{"compound": "ordered AlP0.25Sb0.75", "space_group": "#121", "method": "MACE-MPA-0 (machine-learned potential)", "remark": "without LO-TO splitting", "highest zone-center phonon frequency [cm⁻¹]": 359}